DFT results

r2SCAN+U+rVV10 gives pyrophyllite dehydroxylate (Al2Si4O11) a formation energy of -3.13 eV/atom.